Calculated properties

We ran r2SCAN+rVV10 on BiZr₂Se₆ (bismuth zirconium selenide) in C2/m and found that its average Bader volume per Zr atom is 13.4 Å^3, its average Bader volume per Bi atom is 22.5 Å^3 and its average Bader volume per Se atom is 32.1 Å^3.